Computed values

Q: What does r2SCAN+D3(BJ) give for BiS2 [C2/m, no. 12]?
A: The formation enthalpy is -0.43 eV per atom.

Q: What does SevenNet-l3i5+D3(BJ) (machine-learned potential) give for ordered Hg0.5Zn0.5S [R3m, no. 160]?
A: The formation enthalpy is -0.51 eV per atom.

Q: What does rev-vdW-DF2 give for AlB2N3 [P6_3/mmc, no. 194]?
A: The formation enthalpy is -0.59 eV per atom.

Task: estimate the rSCAN result for Cd3SeTe2 [P3m1, no. 156].
Answer: formation enthalpy -0.60 eV per atom

Task: estimate the DFT-PBE result for Sn3PtS8 [R-3m, no. 166].
Answer: formation enthalpy -0.38 eV per atom

Q: What does TPSS give for ordered ReSe1.5Te0.5 [Pmn2_1, no. 31] (remark: doubtful: it includes the strain energy of another functional's geometry)?
A: The formation enthalpy is 0.02 eV per atom.

Task: estimate the PBE+U result for SnV3O7 [P2_1/m, no. 11].
Answer: formation enthalpy -2.29 eV per atom

Q: What does DFT (LDA) give for Pb5SSeTe3 [I4mm, no. 107]?
A: The formation enthalpy is -0.47 eV per atom.

Q: What does PET-MAD-S 1.6 (machine-learned potential) give for Ga2NI [P3m1, no. 156] (remark: doubtful: it includes the strain energy of another functional's geometry)?
A: The formation enthalpy is 0.06 eV per atom.

Task: estimate the DFT-PBE result for PtPdAu6 [P4/mmm, no. 123].
Answer: formation enthalpy -0.02 eV per atom

Task: estimate the MACE-MPA-0 (machine-learned potential) result for TaWC2 [P4/mmm, no. 123].
Answer: formation enthalpy -0.20 eV per atom

Q: What does DFT-PBE give for HfZr2TiS8 [P-4m2, no. 115]?
A: The formation enthalpy is -1.21 eV per atom.

Q: What does SevenNet-l3i5 (machine-learned potential) give for CeHgSn [P6_3mc, no. 186]?
A: The formation enthalpy is -0.43 eV per atom.

Q: What does MACE-MPA-0 (machine-learned potential) give for Co2TiRuSi8 [Pmm2, no. 25]?
A: The formation enthalpy is -0.35 eV per atom.

Q: What does DFT-PBE give for Fe7Co [C2/m]?
A: The formation enthalpy is -0.01 eV per atom.

Q: What does DFT-PBEsol give for Zn2SiGeP4 [Pc, no. 7]?
A: The formation enthalpy is -0.25 eV per atom.

Q: What does SevenNet-0 (machine-learned potential) give for zinc-blende InSb?
A: The formation enthalpy is -0.12 eV per atom.
In the lab, InSb (F-43m) shows a formation enthalpy of -7.44 kcal/mol (298 K).

Task: estimate the DFT-PBEsol result for K2CuBiI6 [Fm-3m, no. 225].
Answer: formation enthalpy -0.91 eV per atom

Task: estimate the PET-OMat-S (machine-learned potential) result for SrScC4 [C2/m, no. 12].
Answer: formation enthalpy -0.08 eV per atom

Task: estimate the DFT (r2SCAN) result for LaNdCuO4 [I4mm] (remark: doubtful: it includes the strain energy of another functional's geometry).
Answer: formation enthalpy -2.83 eV per atom

Q: What does DFT-PBE give for InGa2PAs2 [P3m1]?
A: The formation enthalpy is -0.29 eV per atom.

Task: estimate the PET-MAD-S 1.6 (machine-learned potential) result for Mo3WS8 [Imm2] (remark: doubtful: it includes the strain energy of another functional's geometry).
Answer: formation enthalpy -0.98 eV per atom

Q: What does PBE+D3(BJ) give for CoNbS4 [P-6m2]?
A: The formation enthalpy is -0.74 eV per atom.

Task: estimate the PET-OMat-S (machine-learned potential) result for Ru7Co [Pmmm, no. 47].
Answer: formation enthalpy 0.14 eV per atom